Computed values

Q: What does r2SCAN give for AgCuIn₂S₄ (102) (space group I-4, No. 82) (top layer AgCuIn₂S₃, then S, from the bulk band edges)?
A: The ionization energy is 5.45 eV.

Task: estimate the r2SCAN with HSE06 band edges result for Cs-site Ca in beta-Cs₂I₄O₁₁ (4e site (0.12, 0.25, 0.06), in equilibrium with the decomposition products of the host).
Answer: formation energy with Fermi level at valence band top (charge +1) 0.22 eV, formation energy with Fermi level at valence band top (charge 0) 3.40 eV and formation energy with Fermi level at valence band top (charge -1) 5.66 eV

Task: estimate the HSE06 result for interstitial Ba in BaZn₂(PO₄)₂ (space group P2₁/c, No. 14) (remark: further charges may be stable).
Answer: transition level above valence band (+2/+1) 4.97 eV and transition level below conduction band (+2/+1) 1.14 eV

Task: estimate the r2SCAN+rVV10 result for NdTe₃ (010) (space group Cmcm, No. 63) (top layer 2 Te, then Nd).
Answer: cleavage energy 22.7 meV/Å² and tensile surface stress averaged over directions 0.0 N/m